Simulation summary

formula & case & theory & remark & result \\
\hline
Si(100)-(2×1):Cl with Cl–Si–Si–Cl dimers & surface Si atom (bonded to Cl and 2 Si, and to O of the adsorbate; 1.9 Å below the adsorbate-free surface's top heavy atom) beside reacted acetone (inserted into a surface Si-Si bond), areal coverage of 0.85 per square nanometer & HSE06 ΔSCF on r²SCAN+rVV10 geometries & other products may be lower & EB(Si 2p3/2) (adsorbate-free surface E_vac = 0, calibrated to one experimental line) 106.57 eV; Si 2p3/2 CLS relative to the substrate component 1.50 eV \\
α-cristobalite SiO2(101) with 2.4 OSiMe3 and 2.4 OH per nm² & - & PBEsol ΔSCF on r²SCAN+rVV10 geometries & its lab check passed, but had no case like this; one of several forms of this termination & interior Si 2p3/2 BE (depth ≈ 7 Å, vs. E_vac, one-point calibration to experiment) 107.58 eV; interior O 1s BE (depth ≈ 7 Å, vs. E_vac, one-point calibration to experiment) 537.22 eV \\
bare NiSi(010), in the setting Pnma, whose b is the shortest axis & Si atom (in SiH3; bonded to 3 H, and to 2 Ni and Si of the surface) of reacted SiH4 (split into SiH3 (on Ni and Si) and H (on Si)), coverage 0.89 per nm² & r²SCAN ΔSCF on r²SCAN+rVV10 geometries & its lab check passed, but had no case like this; the thin slab distorts; the surface is metastable, as it has a lower form; other products may be lower & Si 2p3/2 XPS peak position on a Fermi-referenced binding-energy scale calibrated with one measured line 100.14 eV; Si 2p3/2 CLS relative to the substrate component 0.58 eV; initial-state contribution to the substrate-referenced silicon 2p3/2 binding-energy shift 0.16 eV; final-state (screening) contribution to the Si 2p3/2 binding energy shift from the substrate line 0.42 eV \\